Simulation summary

Compound	Space group	Method	Average volume per atom [Å³ per atom]
Ge3C	P-4m2	DFT-PBEsol	16.8